Simulation summary

formula & space group & case & theory & result \\
\hline
Cr$_6$FeCoB$_4$ & Amm2, no. 38 & -0.8% biaxial strain parallel to (001) & DFT-PBEsol & N(E) within ~0.4 eV of E$_F$ 0.750 states/eV per atom; total energy per atom referenced to zero strain 2.359 meV/atom; average in-plane stress (tensile positive) -5.215 GPa \\
TiWS$_2$Se$_2$ & P$\bar{3}$m1, no. 164 & fixed NbWS$_2$Se$_2$ cell & r2SCAN+D3(BJ)-ATM & N(E) within ~0.4 eV of E$_F$ 0.251 states/eV per atom \\
Ca2Ta3O8 & C2/m & - & DFT (LDA) & N(E) within ~0.4 eV of E$_F$ 0.258 states/eV per atom \\
Ca$_8$Pd$_5$AuZn$_2$ & Fmm2, no. 42 & Fmm2 ordering, 17% unlike pairs & mBEEF & N(E) within ~0.4 eV of E$_F$ 0.417 states/eV per atom \\
Hg$_5$Al$_2$ & C2/c, no. 15 & - & DFT (r2SCAN) & N(E) within ~0.4 eV of E$_F$ 0.334 states/eV per atom \\
V$_3$MnGa$_2$C$_2$ & P$\bar{6}$m2, no. 187 & - & DFT (r2SCAN) & N(E) within ~0.4 eV of E$_F$ 0.453 states/eV per atom; spin polarization around the Fermi energy -19.12 %; highest spin moment of any atom 2.877 μ_B; ΔE relative to the P3m1 configuration -0.306 meV/atom \\
MnPdPt$_2$Ni$_2$ & P2/m, no. 10 & fixed MnFePt$_2$Ni$_2$ cell & DFT-PBEsol & N(E) within ~0.4 eV of E$_F$ 1.215 states/eV per atom; highest spin moment of any atom 3.345 μ_B \\
IrBiO4 & C2/c & - & DFT-PBEsol & N(E) within ~0.4 eV of E$_F$ 0.572 states/eV per atom \\
Sn$_3$Ge$_7$Si$_2$ & Cm, no. 8 & - & DFT-PBEsol & N(E) within ~0.4 eV of E$_F$ 0.134 states/eV per atom \\
VSn$_2$Pt$_2$Te$_{10}$ & P$\bar{3}$m1, no. 164 & - & r2SCAN+D3(BJ) & N(E) within ~0.4 eV of E$_F$ 0.524 states/eV per atom; spin polarization around the Fermi energy 27.48 %; highest spin moment of any atom 2.054 μ_B \\
ZrNbC & P$\bar{3}$m1, no. 164 & at p = 10 GPa & MN12-SX & N(E) within ~0.4 eV of E$_F$ 0.426 states/eV per atom \\
Zr$_2$Ti$_2$W$_3$N$_7$ & R3m, no. 160 & fixed Zr$_2$Ti$_2$Cr$_3$N$_7$ cell & DFT-PBEsol & N(E) within ~0.4 eV of E$_F$ 0.428 states/eV per atom \\